Computed values

Task: estimate the PET-OMAD-S (machine-learned potential) result for Ba3MgS4 (space group Pm-3m, cubic).
Answer: formation enthalpy -1.75 eV/atom